First-principles data

r2SCAN meta-GGA predicts that a (110)-oriented film of Cs₂NaScH₆ (thickness ≈ 9 Å, I substituted for the outermost H) has an electron work function of 3.01 eV. DFT (PBEsol) predicts that Lu substituting for Rh in A15 Cr₃Rh (12.5% Lu doping) has an a-axis length of 4.608 angstrom, an avg. dopant–NN distance (12 neighbors) of 2.685 angstrom and a volume change per atom of 2.343 %.